{"formula": "K13Ag2P5 (potassium silver phosphide)", "sg": "P63/mmc, No. 194", "xc": "HSE06", "computed min. direct gap [eV]": 1.17, "computed band gap including spin-orbit coupling [eV]": 1.09}